Computed values

According to DD-RSH-CAM, Nb$_\text{Ga}$ in ordered Ga$_{0.875}$Al$_{0.125}$As (F$\bar{4}$3m) (chemically ordered alloy, 4a site, 4 As neighbors, mean bond length 2.46 Å) has a highest stable charge of 1 e and a lowest stable charge of 0.00 e.
According to r²SCAN with HSE06 band edges, W on Hf's site in HfSiO4 (I41/amd) has a zero phonon line (hole capture at charge 0) of 3.97 eV, a relaxation energy (hole capture at charge 0) of 1.42 eV, a mean phonon energy (hole capture at charge 0) of 68 meV, a lower bound on the Huang Rhys factor (hole capture at charge 0) of 21.0, a classical barrier to nonradiative capture (hole capture at charge 0) of 1.15 eV and an emission width at 300 K (hole capture at charge 0) of 0.78 eV.
At the harmonic transition-state theory on r²SCAN+rVV10//rev-vdW-DF2 level, the reaction Ru(PhEt)(chd)* → Ru(chd)* + PhEt* on Ru(10-15) precovered with 5.9 O per nm² (1.69 nm² cell, PhEt: ethylbenzene, chd: 1,3-cyclohexadiene) (remark: the same calculation in rev-vdW-DF2 missed its lab check on clean surfaces' barriers; the layer rearranges into a higher form than its reference, and a lower one may exist; the search may have missed a lower arrangement of the layer; may be too fast, as any rise to the separated fragments isn't counted) shows a log10 of the reaction probability per collision from the gas (300 °C, if the layer doesn't block it) of 0.0.
At the r²SCAN with HSE06 band edges level, Na$_\text{Al}$ in ordered In$_{0.5}$Al$_{0.5}$P (P$\bar{4}$m2) (using elemental reference phases for the atomic chemical potentials) (remark: not checked against measurements) shows a formation energy with Fermi level in mid gap of 2.42 eV and a most stable charge with Fermi level in mid gap of -2 e.
According to PBE0-D3(BJ) on r²SCAN+rVV10 geometries, the reaction Al-O + H2 → Al-H + H-O of one molecule with one Al-O bond in Al$_{2}$SiO$_{5}$ in non-crystalline form (attack at the Al of one AlO4 unit, 1.76 Å bond taken as typical, leaving O shared by 3 Al at 114° and 128° to this bond) (remark: a learned potential made the glass; the attacked bond doesn't fully break; a higher saddle may lie on the way) has a theoretical gap of the cell at Γ (at the transition state) of 6.13 eV.
At the DFT (r2SCAN) level, an O atom (bonded to 1 In and 3 Zn; 3.03 Å from the defect) at an O vacancy holding two H (charge +2; as one H on metal and a hydroxyl; the missing O was bonded to 4 Zn; nearest metals Zn at 1.9 Å, Zn at 1.9 Å, Zn at 2.0 Å, Zn at 2.0 Å and Ga at 3.6 Å) in amorphous In-Ga-Zn oxide (In:Ga:Zn = 5:1:6) (remark: not checked against measurements; a learned potential made the glass; without the cell's charged background, about 0.2 eV higher per unit of positive charge; with the core hole its sign may differ) shows an initial-state O 1s binding-energy shift (relative to its element's mean in the defect-free film) of 0.35 eV and an initial-state O 1s binding-energy shift (relative to the same atom without the defect) of 0.14 eV.
At the RPBE//r²SCAN+rVV10 level, the reaction O-H* + InMe3 → O-InMe2* + CH4 (first ligand exchange) on hydroxylated wz-ZnO(10$\bar{1}$0) surface bearing 3.0 terminal and 3.0 bridging OH plus 3.0 H$_{2}$O per nm² (A = 1.34 nm² per surface cell) (remark: not checked against measurements) shows a reaction energy (from the separated reactants to the separated products) of -1.36 eV, a reaction energy (from the separated reactants to the adsorbed products, before desorption) of -1.17 eV and a desorption energy of the gaseous product of -0.19 eV.
According to PBE0-D3(BJ) on r²SCAN+rVV10 geometries, the reaction Si-H + HBr → Si-Br + H2 of one molecule with one Si-H bond in a-Si:H with 10 at.% H (H$_{12}$Si$_{108}$ model) (one 1.49 Å site chosen for a low transition-state energy, attacked Si having nearest neighbours H (1.49 Å) and Si (2.32, 2.32, 2.35 Å), leaving H having 1 Si) (remark: the same calculation in r2SCAN+rVV10 missed its lab check on reaction energies; a learned potential made the glass; some cells of the glass have a lower form) has a reaction energy (from the free gas and the empty glass, with the by-product removed to the gas, negative if favourable) of -0.55 eV.
At the ωB97X-D3(BJ) level, the reactant-side complex along the gas-phase abstraction path from MoOCl$_{3}$ + SiCl$_{3}$ to MoOCl$_{2}$ + SiCl$_{4}$ (in the S = 1 spin state) shows an entropy at 298 K and 1 bar relative to the separated reactants of -183.0 J/(mol K), a Mo-Si distance (additional bond between the two reactants) of 2.76 Å, a Mo-Si Mayer bond order (additional bond between the two reactants) of 0.43, a total Hirshfeld charge on the first reactant's atoms of -0.14 e and a net spin population on the first reactant's atoms of 1.47.
At the LAK on r²SCAN geometries level, an In atom (bonded to 4 O; to 5 O without the defect; 2.29 Å from the defect) at interstitial H (charge -1; as a hydroxyl; nearest metals In at 2.3 Å, Zn at 2.3 Å, Zn at 2.6 Å, In at 2.7 Å and In at 2.8 Å) in non-crystalline In–Ga–Zn oxide with [In]:[Ga]:[Zn] = 3:1:1 (remark: such values missed their lab check, which had only other elements; a learned potential made the glass; it may ionize in a larger cell; metals trap two of the electrons, and in HSE06 such forms are almost never as stable as charge +1) shows a quadrupole coupling C_Q of ¹¹⁵In of 387 MHz.
According to DD-PBE0 on HSE06 geometries, a nearest-neighbor Si$_\text{B}$–V$_\text{N}$ pair in c-BN (charge -1, spin 1/2, about C1 symmetry, nucleus: B with 3 N at 1.54 to 1.56 Å and 1 Si at 2.14 Å, with the most spin) has an isotropic ¹¹B hyperfine coupling a of 186 MHz, an axial ¹¹B hyperfine coupling b (A∥ = a + 2b) of 28.6 MHz, a quadrupole coupling eQVzz/h of ¹¹B of 0.44 MHz and a net spin on the atom (in its Voronoi cell) of 0.376 electrons.
According to PBEsol ΔSCF on r²SCAN+rVV10 geometries, a surface Hf atom (bonded to 6 O; 0.8 Å below the adsorbate-free surface's top heavy atom) beside intact adsorbed SiH4 on pristine (001) facet of m-HfO$_{2}$ (surface coverage 0.95 nm⁻²) (remark: its lab check passed, but had no case like this; the surface is metastable, as it has a lower form; its calibration, in a metal, may not carry over; at best metastable, as a reacted form is lower; a bond of the surface opens; less sure for a transition metal in a compound) has a core-level Hf 4f7/2 binding energy (from the vacuum level of the adsorbate-free surface, calibrated to one measured line) of 21.89 eV.